First-principles data

* K₇CaGd₂B₁₅O₃₀ (R32): r2SCAN (remark: has imaginary modes; without LO-TO splitting) highest phonon wavenumber at q = 0 (without LO–TO splitting) 1528 cm-1
* BeCdSn₂As₄ (I4̄): r²SCAN + spin-orbit coupling (remark: The undoped crystal's own electrons and holes change the coefficient by 10 μV/K or more up to 10¹⁸ per cm³ at 600 K and up to 10¹⁹ at 900 K, and the second set's often at heavier doping and lower temperature too. Those values, of which some even have their sign reversed, hang on the gap, and on giving electrons and holes the same relaxation time. r2SCAN usually makes a gap too narrow. HSE06 gives these bands a gap of 0.77 eV) intrinsic Seebeck coefficient at room temperature -484 μV K⁻¹, intrinsic Seebeck coefficient at 600 K -248 μV K⁻¹, intrinsic Seebeck coefficient at 900 K -149 μV K⁻¹
* Ba2Pd(AsO4)2 (C2/m), electrons: HSE06 + spin-orbit coupling maximum power factor divided by relaxation time at room temperature 18 ×10¹⁰ W/(m K² s), maximum power factor divided by relaxation time at 600 K 25 ×10¹⁰ W/(m K² s), maximum power factor divided by relaxation time at 900 K 30 ×10¹⁰ W/(m K² s)
* thorium oxyselenide (P4/nmm): HSE06 + spin-orbit coupling intrinsic Seebeck coefficient at 900 K -130 μV K⁻¹
* Ga₅As₂PS₃ (Pmm2): r2SCAN high-frequency dielectric constant ε∞ 7.61, ionic dielectric constant ε_ion 3.17, refractive index 2.76, birefringence δ 0.076, optical reflectivity at photon energies below Eg 0.219, clamped-ion polarisability 40.4 Å³ per formula unit
* cubic potassium hexafluoromanganate(IV): r²SCAN+U 1D u_rms(K) at 298 K 0.146 Å, 1D u_rms(Mn) at 298 K 0.119 Å, 1D u_rms(F) at 298 K 0.166 Å
* CuMn(PO₄)₂ (P2₁/m), at 300 K: r²SCAN+U 3rd-order/2nd-order force ratio in percent for thermal displacements with classical statistics 14, 100 × τ_4ph⁻¹/τ_total⁻¹ for heat-carrying modes 15, off-diagonal contribution to lattice thermal conductivity in percent 13
* La₂NTeF (I4̄m2), at 300 K: r2SCAN frequency below which phonons contribute 50% of κL 57 cm-1, frequency below which phonons contribute 90% of κL 305 cm-1